Computed values

Formula & Method & Remark & High-frequency dielectric constant & Static relative permittivity \\
\hline
amorphous Sn0.51In0.23Hf0.17Zn0.09O1.795 & r²SCAN+rVV10 & a learned potential made the glass & 4.30 & 15.8 \\
amorphous Ti0.39Hf0.31Zr0.19Nb0.11O2.055 & r²SCAN+rVV10 & a learned potential made the glass & 4.92 & 24.2 \\
amorphous SiBZrOxNy (Si:B:Zr = 51:25:24, O:N = 76:24) & r²SCAN+rVV10 & a learned potential made the glass & 3.13 & 8.23 \\
amorphous P–Te–Se (10 at.% P, 10 at.% Te and 80 at.% Se) & r²SCAN+rVV10 & a learned potential made the glass & 8.77 & 14.0 \\